Calculated properties

compound & space group & theory & VB1–VB2 splitting [eV] \\
\hline
francium calcium chloride Fr2CaCl4 & I4/mmm, tetragonal & r2SCAN+rVV10 & 0.00 \\
CsLaGeSe4 & P2_1, monoclinic & r2SCAN+rVV10 & 0.16 \\
RbKGeSeS2 & C2/m, monoclinic & r2SCAN+rVV10 & 0.09 \\
calcium lead fluoride Ca3PbF2 & Cmcm, orthorhombic & r2SCAN meta-GGA & 0.01 \\
cesium titanium iodide Cs2TiI6 & Fm-3m, cubic & r2SCAN+rVV10 & 0.00 \\
intermetallic MgNbRuIn & F-43m, cubic & r2SCAN meta-GGA & 0.00 \\
NaIO3 & P6_3, hexagonal & r2SCAN meta-GGA & 0.03 \\
lithium lanthanum tungsten oxide LiLaW2O8 & P-1, triclinic & r2SCAN meta-GGA & 0.00 \\
Cd2Sn2SbP3 & C2, monoclinic & r2SCAN+rVV10 & 0.04 \\
lanthanum magnesium zinc sulfide La2MgZnS5 & Cmc2_1, orthorhombic & r2SCAN meta-GGA & 0.02 \\
C8H6O4S2W & P-1 & r2SCAN+rVV10 & 0.37 \\
KZn4As2P & P4/mmm, tetragonal & r2SCAN meta-GGA & 0.00 \\
Tl2CaGeBr6 & R3, rhombohedral & r2SCAN+rVV10 & 0.45 \\
Ho(SO4)F & Pnma, orthorhombic & r2SCAN meta-GGA & 0.04 \\
NaTl2AsF6 & Fm-3m & r2SCAN meta-GGA & 1.32 \\
AlSiO3 & P-31m, trigonal & r2SCAN meta-GGA & 1.26 \\
Sr6Nb2O11 & P1 & r2SCAN meta-GGA & 0.00 \\
Rb3SrMg2Cl9 & P-3m1 & r2SCAN+rVV10 & 0.00 \\
KCa2Cd2Sb3 & Pnma & r2SCAN+rVV10 & 0.00 \\
cesium strontium mercury fluoride Cs4SrHg3F12 & Im-3m, cubic & r2SCAN meta-GGA & 0.59 \\
C16H14CuIN2S3 & P-1, triclinic & r2SCAN+rVV10 & 0.04 \\
sodium lithium yttrium telluride NaLiY2Te4 & P2/m, monoclinic & r2SCAN+rVV10 & 0.00 \\
Bi2MgSnO6 & R3 & r2SCAN meta-GGA & 0.14 \\
Mg4B6O13 & I-43m, cubic & r2SCAN meta-GGA & 0.00 \\
lithium terbium dysprosium selenide Li3TbDy2Se6 & C2/m, monoclinic & r2SCAN meta-GGA & 0.02 \\
cesium rubidium cadmium hydride CsRb2CdH5 & I4/mcm, tetragonal & r2SCAN meta-GGA & 0.88 \\
ZrHTeCl & R3m, rhombohedral & r2SCAN+rVV10 & 0.08 \\
barium cerium copper sulfide Ba2CeCu2S5 & C2/m, monoclinic & r2SCAN meta-GGA & 0.00 \\
MgSeO3·2H2O & P2_1/c, monoclinic & r2SCAN meta-GGA & 0.00 \\
thallium promethium bismuth sulfide Tl4Pm3BiS8 & R-3m, rhombohedral & r2SCAN+rVV10 & 0.65 \\
Ac(OH)2Cl & P2_1/m, monoclinic & r2SCAN meta-GGA & 0.07 \\
sodium scandium tungsten oxide NaScW2O8 & P2/c, monoclinic & r2SCAN meta-GGA & 0.00 \\